Sr2NiZn6Ga (space group #166); r²SCAN; interband part of Im ε(ω) at a photon energy of 3 eV 13; interband part of Im ε(ω) at a photon energy of 5 eV 4.3
TiZn3Ga3 (space group #166); r²SCAN; interband part of Im ε(ω) at a photon energy of 0.5 eV 31; interband part of Im ε(ω) at a photon energy of 0.75 eV 42; interband part of Im ε(ω) at a photon energy of 1 eV 35; interband part of Im ε(ω) at a photon energy of 1.25 eV 24; interband part of Im ε(ω) at a photon energy of 1.5 eV 19; interband part of Im ε(ω) at a photon energy of 2 eV 25
Ti3Nb3Ge2Si (space group P-62m); r²SCAN; interband part of Im ε(ω) at a photon energy of 3 eV 14; interband part of Im ε(ω) at a photon energy of 5 eV 10
MgIr2B2 (space group #70); r²SCAN; interband part of Im ε(ω) at a photon energy of 3 eV 9.4; interband part of Im ε(ω) at a photon energy of 5 eV 9.7
TaAlGe (space group #22); r²SCAN; interband part of Im ε(ω) at a photon energy of 0.5 eV 20; interband part of Im ε(ω) at a photon energy of 0.75 eV 22; interband part of Im ε(ω) at a photon energy of 1 eV 19; interband part of Im ε(ω) at a photon energy of 1.25 eV 17; interband part of Im ε(ω) at a photon energy of 1.5 eV 19; interband part of Im ε(ω) at a photon energy of 2 eV 22
RhPt5Zn6 (space group #10); r²SCAN; interband part of Im ε(ω) at a photon energy of 0.5 eV 25; interband part of Im ε(ω) at a photon energy of 0.75 eV 17; interband part of Im ε(ω) at a photon energy of 1 eV 15; interband part of Im ε(ω) at a photon energy of 1.25 eV 16; interband part of Im ε(ω) at a photon energy of 1.5 eV 17; interband part of Im ε(ω) at a photon energy of 2 eV 15
Ta2NbBe9 (space group #166); r²SCAN; interband part of Im ε(ω) at a photon energy of 3 eV 18; interband part of Im ε(ω) at a photon energy of 5 eV 8.1
YRhGe (space group #189); r²SCAN; interband part of Im ε(ω) at a photon energy of 0.5 eV 19; interband part of Im ε(ω) at a photon energy of 0.75 eV 22; interband part of Im ε(ω) at a photon energy of 1 eV 33; interband part of Im ε(ω) at a photon energy of 1.25 eV 27; interband part of Im ε(ω) at a photon energy of 1.5 eV 18; interband part of Im ε(ω) at a photon energy of 2 eV 12
Np2Be4AlSi3 (space group #115); r²SCAN; interband part of Im ε(ω) at a photon energy of 3 eV 17; interband part of Im ε(ω) at a photon energy of 5 eV 12
Sr2Mg2Ag15 (space group #166); r²SCAN; interband part of Im ε(ω) at a photon energy of 0.5 eV 96; interband part of Im ε(ω) at a photon energy of 0.75 eV 60; interband part of Im ε(ω) at a photon energy of 1 eV 26; interband part of Im ε(ω) at a photon energy of 1.25 eV 14; interband part of Im ε(ω) at a photon energy of 1.5 eV 8.1; interband part of Im ε(ω) at a photon energy of 2 eV 3.8
SrNi2BiSb (space group #11); r²SCAN; interband part of Im ε(ω) at a photon energy of 0.5 eV 74; interband part of Im ε(ω) at a photon energy of 0.75 eV 41; interband part of Im ε(ω) at a photon energy of 1 eV 28; interband part of Im ε(ω) at a photon energy of 1.25 eV 15; interband part of Im ε(ω) at a photon energy of 1.5 eV 12; interband part of Im ε(ω) at a photon energy of 2 eV 7.8
HfNbMo (space group #74); r²SCAN; interband part of Im ε(ω) at a photon energy of 0.5 eV 68; interband part of Im ε(ω) at a photon energy of 0.75 eV 59; interband part of Im ε(ω) at a photon energy of 1 eV 42; interband part of Im ε(ω) at a photon energy of 1.25 eV 37; interband part of Im ε(ω) at a photon energy of 1.5 eV 34; interband part of Im ε(ω) at a photon energy of 2 eV 36